## In2AgCa3 [Cmmm, no. 65]
r2SCAN results
bulk modulus: 39 GPa